compound  space group  method  result  observed
W3Ge  Pm-3n  r2SCAN  calculated density 16.96 g/cm3; average nearest-neighbor distance 2.554 Å; cell parameter a 4.963 Å; mean bond length between the W site and its 14 nearest neighbours 2.884 Å  -
V2Rh3Ir3  P-6m2  r2SCAN  calculated density 15.07 g/cm3; average nearest-neighbor distance 2.655 Å; cell parameter a 5.400 Å; c 4.308 Å; mean bond length between the Rh site and its 12 nearest neighbours 2.679 Å  -
Ba2Rh2Al  R-3m  r2SCAN  calculated density 5.157 g/cm3; average nearest-neighbor distance 2.813 Å; cell parameter a 4.337 Å; c 30.09 Å; mean bond length between the Al site and its 6 nearest neighbours 2.573 Å  -
LuYKF7  Amm2  r2SCAN  calculated density 4.391 g/cm3; average nearest-neighbor distance 2.257 Å; cell parameter a 4.287 Å; lattice parameter b 6.936 Å; c 11.09 Å; mean bond length between the K site and its 10 nearest neighbours 3.013 Å  -
Al2O3  C2/m  r2SCAN  calculated density 3.742 g/cm3; average nearest-neighbor distance 1.802 Å; cell parameter a 13.73 Å; lattice parameter b 2.896 Å; c 7.155 Å; cell angle beta (conventional cell) 107.4 deg  Al2O3 (phase not stated): density 3.97 g/cm³ (fibre)
MnCu2SiSe4  I-42m  HSE06  calculated density 4.935 g/cm3; average nearest-neighbor distance 2.365 Å; cell parameter a 5.679 Å; c 10.97 Å; mean bond length between the Mn site and its 4 nearest neighbours 2.582 Å  -
NbLaCaBaO6  Cm  r2SCAN  calculated density 5.521 g/cm3; average nearest-neighbor distance 2.133 Å; cell parameter a 10.19 Å; lattice parameter b 6.030 Å; c 5.989 Å; cell angle beta (conventional cell) 124.3 deg  -
MoNb3O6  R3  r2SCAN  calculated density 6.919 g/cm3; average nearest-neighbor distance 2.092 Å; cell parameter a 4.880 Å; c 16.43 Å; mean bond length between the Nb site and its 6 nearest neighbours 2.121 Å  -